single gas-phase pair of neutral Rh and Ir atoms, pair energy minus the sum of the isolated-atom energies, lowest state found / scalar-relativistic r2SCAN (remark: not checked against measurements) / interaction energy (0.4 Å apart): 7805.4 eV / interaction energy (0.45 Å apart): 5406.6 eV / interaction energy (0.5 Å apart): 3835.3 eV / interaction energy (0.6 Å apart): 2081.5 eV / interaction energy (0.7 Å apart): 1193.6 eV / interaction energy (0.8 Å apart): 693.5 eV